DFT results

| formula | space group | case | method | remark | result | measured |
|---|---|---|---|---|---|---|
| TaNO | C2/m | -1.5% uniaxial strain along [001] | r2SCAN meta-GGA | - | E(ε) − E(0) 2.843 meV atom⁻¹; uniaxial stress (tension positive) -4.426 GPa | - |
| TaCoNi | Imma | - | DFT (PBEsol) | - | calculated bandgap energy 0.00 eV | - |
| MgPb₃SnSe₅ | R3m | - | HSE06 hybrid DFT | - | mean atomic volume 27.2 Å³ per atom | - |
| CdGaAlSeS₂Te | P1 | - | r2SCAN meta-GGA | without LO-TO splitting | ω_max(Γ) 434 cm⁻¹ | - |
| Zr₅W | C2/m | - | r2SCAN meta-GGA | - | DOS within ~0.2 eV of EF 1.249 states/eV per atom | - |
| Ca₃La₂ | C2/m | - | HSE06 hybrid DFT | - | DOS within ~0.4 eV of EF 1.017 states/eV per atom | - |
| VMoC₂ | R3m | - | HSE12s | - | lowest optical phonon frequency at Γ (imaginary shown as negative) 224.3 cm⁻¹ | - |
| Zr2SeS | Imma | - | HSE06 hybrid DFT | - | compression modulus 93 GPa | - |
| Cd₅Hg₂S₆Se | Imm2 | -2% uniaxial strain along [100] | PET-OMat-S (machine-learned potential) | - | mean atomic volume 26.7 Å³ per atom | - |
| MgSn₂S₃ | Immm | on the lattice of MgPb2S3 | HSE06 hybrid DFT | - | calculated minimum direct band gap 1.198 eV | - |
| zinc-blende GaAs | F-43m | - | DFT (PBEsol) | - | average κL at 300 K 37.65 W/mK; Tr(κL)/3 at 300 K with zero isotopic mass variance 38.43 W/mK | thermal conductivity = 0.46 W/(cm K), or 46 W/(m K) (high resistivity) |
| B19 MoPt | - | - | vdW-DF3-opt2 | - | DOS within ~0.2 eV of EF 0.752 states/eV per atom; mean magnitude of the group velocity on the Fermi surface 3.689 10⁵ m/s | - |
| AlB2-type ScB2 | P6/mmm | - | PBEsol+SOC | - | calculated bandgap energy 0.00 eV | band gap = 0 eV (a metal, no gap) |
| Nb4C3 | R3m | - | DFT-LDA | - | DOS within ~0.2 eV of EF 0.456 states/eV per atom | - |
| SrPd₄O₈ | R3̄m | - | r2SCAN meta-GGA | - | calculated bandgap energy 0.00 eV | - |
| MgZrAuAg | F4̄3m | - | r2SCAN meta-GGA | - | length of lattice vector a 6.691 Å; density ρ 9.320 g/cc; nearest-neighbor distance averaged over all atoms 2.897 Å | - |